AlCMo2 (space group R-3m) by PBEsol -> density of states within about 0.2 eV of the Fermi level 1.080 states/eV per atom, mean Fermi velocity 2.971 10⁵ m/s, elastic constant C11 298.6 GPa, elastic constant C12 88.13 GPa, elastic constant C13 154.5 GPa, elastic constant C33 367.7 GPa
NiRhSr (space group Imma), on the lattice of CaRhNi by PBEsol -> density of states within about 0.2 eV of the Fermi level 0.740 states/eV per atom, Drude plasma energy (mean over directions) 3.902 eV, resistivity times mean free path, ρλ (mean over directions) 12.93 10⁻¹⁶ Ω m²
CaFe2Al3 (space group P4/mmm), on the lattice of CaRu2Al3 by HISS -> density of states within about 0.2 eV of the Fermi level 0.202 states/eV per atom, spin polarisation near the Fermi level -6.72 %, largest spin moment on one atom 2.793 μB
AlB2-type BaGa2 by GAM -> density of states within about 0.2 eV of the Fermi level 0.830 states/eV per atom, mean Fermi velocity 3.270 10⁵ m/s
MgNiRuZr (space group F-43m), on the lattice of ZrRuNiIn by HSE06 -> density of states within about 0.2 eV of the Fermi level 0.157 states/eV per atom
C2SiW (space group Pmc2_1) by r2SCAN -> density of states within about 0.2 eV of the Fermi level 0.288 states/eV per atom
Al2Hf6Pt (space group P-62m), at 2 GPa by r2SCAN -> density of states within about 0.2 eV of the Fermi level 0.725 states/eV per atom
CaMn2As2 (space group P-3m1) by SCAN (remark: not the ground state) -> density of states within about 0.2 eV of the Fermi level 0.322 states/eV per atom, spin polarisation near the Fermi level -51.55 %, largest spin moment on one atom 4.369 μB
SrNiSi2 (space group R-3m) by MS1 -> density of states within about 0.2 eV of the Fermi level 0.295 states/eV per atom, mean Fermi velocity 6.738 10⁵ m/s
In5LaRu (space group P4/mmm) by HSE06 -> density of states within about 0.2 eV of the Fermi level 0.304 states/eV per atom, shear modulus (Hill average) 46.23 GPa, Young's modulus (Hill average) 115.1 GPa, elastic constant C11 140.8 GPa, elastic constant C12 37.67 GPa, elastic constant C13 48.05 GPa
HfSe (space group P-6m2) by PBEsol -> density of states within about 0.2 eV of the Fermi level 0.077 states/eV per atom, shear modulus (Hill average) 85.17 GPa, Young's modulus (Hill average) 213.0 GPa, elastic constant C11 208.6 GPa, elastic constant C12 87.59 GPa, elastic constant C13 111.5 GPa
Al2Co2Ge (space group P-3m1) by r2SCAN -> density of states within about 0.2 eV of the Fermi level 0.606 states/eV per atom